Computed values

Co2NiAl [I4/mmm] / DFT-PBE / average volume per atom: 11.4 A^3/atom
VZrS2Te2 [P-6m2], cell parameters taken from WZrS2Te2 / DFT (LDA) / magnetization M: 0.00 Bohr magnetons per atom